Calculated properties

Crystal	Symmetry	Case	Functional	Result
(100) Ti<sub>2</sub>Ag<sub>2</sub>SiGe surface	Pmn2<sub>1</sub>	3.8 Å film	r²SCAN	N(E) within ~0.2 eV of E<sub>F</sub> 0.753 states/eV per atom
Nb<sub>2</sub>TaGe<sub>6</sub>	C222	-	MACE-MPA-0 (machine-learned potential)	Hill-averaged shear modulus G<sub>H</sub> 113.0 GPa; aggregate Young's modulus Y (VRH) 281.1 GPa; highest Gamma-point phonon wavenumber of the calculated cell 248.6 1/cm; formation energy referenced to the P3212 phases of TaGe<sub>2</sub> and NbGe<sub>2</sub> 0.441 meV per atom
TiZrHfGeO<sub>8</sub>	I-4	-	PBE	heat of formation -2.9 eV per atom
Zn<sub>3</sub>MgO<sub>4</sub>	Pm	-	r²SCAN	lattice constant a 5.191 Å; lattice parameter b 3.252 Å; lattice parameter c 5.617 Å; ρ 4.981 g/cm³; average nearest-neighbor distance 1.968 Å; angle β between the conventional lattice vectors a and c 90.01 degrees